Computed values

At the r2SCAN + T-matrix and Boltzmann transport level, a F dopant on a N site in BN (space group F-43m) (charge q = 0, n_def = 1×10²⁰ cm⁻³) (remark: this method missed its lab check; rough, as a distortion around the defect is nearly unstable) shows a lattice thermal conductivity at 300 K with a boundary scattering length of 20 nm of 55.1 W/mK, a lattice thermal conductivity at 300 K with a boundary scattering length of 100 nm of 131 W/mK and a lattice thermal conductivity at 300 K with a boundary scattering length of 1000 nm of 218 W/mK.
At the PBE0-D3(BJ) level, the gas-phase reaction SiMe2(NMe2)2 + NH3 → SiMe(NH2)(NMe2)2 + CH4 (remark: not checked against measurements; the barrier from the reactants' complex may be much higher) shows an enthalpy of activation at 298 K (one step, relative to separated reactants) of 207.3 kJ/mol and an entropy change from separated reactants to the transition state of one step (298 K, 1 bar) of -162 J/(mol K).
According to ωB97M-V//ωB97X-D3(BJ), the RuO2F + O channel of gas-phase RuO3F dissociation (remark: not checked against measurements; unsure, as CCSD(T) disagrees) has a bond strength (BDE, 0 K) of 2.86 eV.
According to rev-vdW-DF2, Si(CH3)2* on Mo(110) (remark: this method missed its lab check) has an E_f [CH4(g)/SiH4(g)/H2(g) reference] of -0.67 eV.
At the PBE0-D3(BJ)//ωB97X-D3(BJ) level, the gas-phase dissociation Zn(allyl)Cl → Zn(allyl) + Cl (remark: not checked against measurements) shows a bond strength (BDE, 0 K) of 4.46 eV.
At the optB88-vdW//rev-vdW-DF2 level, Ti(C2H5)(CH3)Cl2* → Ti(C2H4)(CH3)Cl2* + H* on the Al-terminated Al3Ti(110) surface (remark: this method puts whole depositions too far uphill) shows a ΔrE for separately adsorbed species of 0.35 eV.
According to ωB97X-D3(BJ), gaseous GaH2(NH2)⁺ (doublet, cation of: amidodihydridogallium) has a zero point energy (ZPE) of 1.007 eV, a lowest harmonic frequency of 72 cm⁻¹ and a highest harmonic frequency of 3533 cm⁻¹.
At the LAK on r2SCAN+rVV10 geometries level, 2H-WSe2 (P63/mmc) with a substitutional As_Se density of 6.7×10²⁰ cm⁻³ (2.08% of the Se sublattice) (layered bulk, neutral dopants in a periodic supercell, undoped r2SCAN+rVV10 lattice parameters, without SOC) (remark: not checked against measurements; the sampled k-points may miss some valleys) shows a Fermi level position below the valence band maximum of the undoped host at the same hole concentration with a jellium background of 0.302 eV.
According to r²SCAN, a free-standing 0.43 nm diameter [100] nanowire of CuAl2 (space group I4/mcm) (6 atoms per repeat, as Al4Cu2, 300 K, current along the wire) (remark: not checked against measurements; partly reconstructed from the ideal cut) has a conductance in the ballistic limit (Fermi energy shifted by -0.2 eV) of 3.80 G₀, a conductance in the ballistic limit (Fermi energy shifted by -0.1 eV) of 2.36 G₀, a conductance in the ballistic limit (Fermi energy shifted by +0.1 eV) of 2.00 G₀ and a conductance in the ballistic limit (Fermi energy shifted by +0.2 eV) of 2.00 G₀.
According to PBE0-D3(BJ)//ωB97X-D3(BJ), the gas-phase dissociation AlH2(iPr) → AlH2 + iPr (remark: not checked against measurements) has a bond strength (BDE, 0 K) of 2.82 eV.
At the rev-vdW-DF2//r2SCAN+rVV10 level, the reaction [C5H7O2]* + HfCp2Cl2 → Cl* + [C5H7O2]Hf(C5H5)2Cl* (HfCp2Cl2 = dichlorobis(cyclopentadienyl)hafnium) at a full inhibitor layer of acetylacetone (enol) (bound by Hacac → C5H7O2* + ½ H2; 2.7 per nm²) on bare W(110) (1.48 nm² cell) (remark: not checked against measurements; an unconfirmed saddle) shows an apparent activation energy relative to the separated reactants of 1.80 eV and a surface reaction barrier starting from the adsorbed state of 2.25 eV.
According to RPBE on rescaled r2SCAN geometries, the F–vacancy complex in Ir (space group Fm-3m) (equilibrium vacancies, 1 bar F2, compound formation excluded) (remark: not checked against measurements) has a common logarithm of the equilibrium F-to-host atom ratio in solid solution at 100 °C of -30.3, a common logarithm of the equilibrium F-to-host atom ratio in solid solution at 400 °C of -18.1 and a common logarithm of the equilibrium F-to-host atom ratio in solid solution at 800 °C of -12.3.